Q: What does r2SCAN on r2SCAN+rVV10 geometries give for a surface Pt atom (bonded to 9 Pt; level with the surface's top heavy atom; one of 16 alike) of pristine platinum (111) substrate?
A: The Bader charge of Pt (ground state) is -0.05 e and the Bader charge of Pt (with the core hole, counting its charge) is -0.01 e.